First-principles data

hybrid DFT (HSE06) predicts that N on B's site next to a vacancy of B in h-BN (P63/mmc) (at the measured lattice, charge 0, spin 1/2, about Cs symmetry, nucleus: B with 3 N at 1.39 to 1.49 Å, 1.39 Å from the atom with the most spin) has a boron-11 quadrupole coupling constant (QCC) of 3.37 MHz, a ηQ of 0.38, a spin-up minus spin-down electron count in the atom's Voronoi cell of 0.013 electrons, a s-orbital spin population in the atom's PAW sphere of 0.002 electrons and a p contribution to the site's PAW-sphere spin magnetisation of 0.004 electrons.
hybrid DFT (HSE06) predicts that the Ge-B pair (Ge_{Si}–B_{Si}) in beta-Si3N4 (charge 0, spin 1/2, about Cs symmetry, nucleus: B with 4 N at 1.58 to 1.69 Å, part of the defect, 1.69 Å from the atom with the most spin) has a boron-11 quadrupole coupling constant (QCC) of 1.04 MHz, a ηQ of 0.17, a spin-up minus spin-down electron count in the atom's Voronoi cell of -0.012 electrons, a s-orbital spin population in the atom's PAW sphere of -0.003 electrons and a p contribution to the site's PAW-sphere spin magnetisation of -0.012 electrons.
hybrid DFT (HSE06) predicts that the O-B pair (O_{N}–B_{Si}) in Si2N2O (Cmc21, #36) (charge +1, spin 1/2, about C1 symmetry, nucleus: B with 1 O at 1.35 Å and 2 N at 1.44 to 1.55 Å, part of the defect, 1.55 Å from the atom with the most spin) has a boron-11 quadrupole coupling constant (QCC) of 3.47 MHz, a ηQ of 0.51, a spin-up minus spin-down electron count in the atom's Voronoi cell of -0.011 electrons, a s-orbital spin population in the atom's PAW sphere of -0.005 electrons and a p contribution to the site's PAW-sphere spin magnetisation of -0.014 electrons.
r2SCAN on HSE06 geometries predicts that the Be-B pair (Be_{Si}–B_{C}) in 4H-SiC (P63mc, #186) (4H polytype, charge 0, spin 1/2, on the hexagonal site of Si and the quasi-cubic site of C, about Cs symmetry, nucleus: B with 3 Si at 1.93 to 1.96 Å, part of the defect and with the most spin) (remark: this charge is never the stable one; probably depends on the cell's size) has a boron-11 quadrupole coupling constant (QCC) of 5.14 MHz and a spin-up minus spin-down electron count in the atom's Voronoi cell of 0.118 electrons.
hybrid DFT (HSE06) gives B on Si's site next to Zr on Si's site in α-quartz SiO2 (P3221) (charge 0, spin 1/2, about C1 symmetry, nucleus: B with 4 O at 1.40 to 1.49 Å, part of the defect, 1.48 Å from the atom with the most spin) a boron-11 quadrupole coupling constant (QCC) of 1.04 MHz, a ηQ of 0.59, a spin-up minus spin-down electron count in the atom's Voronoi cell of -0.015 electrons, a s-orbital spin population in the atom's PAW sphere of -0.005 electrons and a p contribution to the site's PAW-sphere spin magnetisation of -0.011 electrons.